First-principles data

r²SCAN+SOC predicts that the (0 0 1) surface of tetragonal ErTiGe (erbium titanium germanide) [No. 129] (7.6 Å slab) has a near-Fermi-level density of states (DOS, window half-width ≈ 0.2 eV) of 1.103 states/eV per atom, a maximum local spin moment of 2.518 μ_B and a maximum on-site orbital magnetic moment (absolute value) of 2.156 μ_B.
DFT (PBEsol) predicts that a neutral Co vacancy in LaCoC [P42/mmc] (24-atom cell) has a near-Fermi-level density of states (DOS, window half-width ≈ 0.4 eV) of 0.669 states/eV per atom.
MS0 predicts that trigonal CsFeMo₂O₈ (cesium iron molybdenum oxide) [No. 147] (remark: not the ground state) has a theoretical largest spacing between adjacent energy levels near the Fermi level of 1.999 eV and a theoretical energy separation between the highest filled and lowest empty states of 1.999 eV.
r²SCAN+rVV10 predicts that the (1 1 1) surface of cubic Rb₂ZrBr₆ (rubidium zirconium bromide) [No. 225] (18.4 Å slab) has a specific surface energy of 0.1 J/m2.